Computed values

According to WC, Fe2CoNi (I4/mmm) has a M_orb for the most magnetic atomic species of 0.062 Bohr magnetons.